compound; system; functional; remark; ionization potential [eV]
BiSbSe3; free-standing 2D crystal, uniaxial strain ε_xx = +2%, x ∥ shortest lattice vector; HSE06@PBE; doubtful; 6.01
ordered Sn0.5Ge0.5SSe; free-standing 2D crystal, uniaxial strain ε_xx = -2%, x ∥ shortest lattice vector; DFT-PBEsol; -; 5.58
HfSTe; sheet, -1.2% biaxial strain in its plane; DFT-r2SCAN; -; 4.74
BiSb3Se4Te2; sheet, +1.6% biaxial strain in its plane; DFT-PBE; -; 5.67
GeTe; sheet, +2% biaxial strain in its plane; DFT-PBEsol; -; 4.34
BeSiCSe; free-standing 2D crystal, constrained to the BeSiCTe lattice; DFT-PBE; doubtful; 5.34
ordered AlTe0.5Se0.5; free-standing 2D crystal; DFT-r2SCAN; doubtful; 5.59
ZrTiP2Cl2; sheet, +2% biaxial strain in its plane; DFT-PBE; doubtful; 5.62
molybdenum disulphide; free-standing 2D crystal; DFT-PBEsol; -; 5.94
AlBi2SbTe6; free-standing 2D crystal; DFT-PBEsol; doubtful; 4.89
Zr2HfS6; free-standing 2D crystal, +3% in-plane uniaxial strain perpendicular to the shortest lattice vector, other dimensions fixed; DFT-PBE; -; 6.36
platinum diselenide; free-standing 2D crystal; DFT-PBEsol; -; 5.73
germanium monosulfide; free-standing 2D crystal, biaxial in-plane strain ε = +1.2%; DFT-PBE; -; 5.16
PtSnSe4; free-standing 2D crystal; DFT-PBEsol; -; 5.94
molybdenum ditelluride; free-standing 2D crystal; DFT-r2SCAN; -; 5.07
ZrS2; sheet; DFT-PBE; -; 6.45